DFT results

* NbMoRu<sub>2</sub>Co<sub>2</sub> in Cm, monoclinic, -0.5% biaxial strain in the (001) plane: DFT-PBEsol density of electronic states g(E) within roughly 0.4 eV on either side of the Fermi level 1.052 states/eV per atom, strain energy per atom 1.079 meV/atom, average of the two in-plane principal stresses (tension taken as positive) -2.453 GPa
* C<sub>4</sub>O<sub>2</sub>Se<sub>4</sub> in P2<sub>1</sub>/c, monoclinic: HSE06+D3 atomic volume 20 Å³ per atom
* C4H8N10S8 in P-1: r²SCAN+D4 static dielectric constant 7
* Ga<sub>3</sub>BiTe<sub>2</sub> in I4/mmm, tetragonal: DFT-r2SCAN density of electronic states g(E) within roughly 0.2 eV on either side of the Fermi level 0.344 states/eV per atom
* yttrium oxytungstate in C2/m, monoclinic: DFT-PBEsol (remark: doubtful) directional harmonic mean hole mass ⟨1/m<sub>h</sub>*⟩⁻¹ 2.500 m0
* Rb<sub>3</sub>MnO<sub>4</sub> in I-42m, tetragonal, at 2 GPa: DFT-HSE06 ΔV/V<sub>0</sub> -5.429 %
* InLuGe<sub>2</sub>O<sub>7</sub> in C2/m, monoclinic: DFT-PBEsol E<sub>onset</sub> (α = 10 μm⁻¹) 4.246 eV, power reflection coefficient at 589 nm 11.45 %, real part of the complex refractive index at 589 nm 2.023, k at 589 nm 0.000, real part of the complex refractive index at 193 nm 2.212, k at 193 nm 0.646
* ordered Hf<sub>0.5</sub>Ti<sub>1.5</sub>CN in Pmmm, orthorhombic, +1% biaxial strain in the (001) plane, other dimensions held: DFT-r2SCAN density of electronic states g(E) within roughly 0.2 eV on either side of the Fermi level 0.289 states/eV per atom, strain energy per atom 4.199 meV/atom, average of the two in-plane principal stresses (tension taken as positive) 6.554 GPa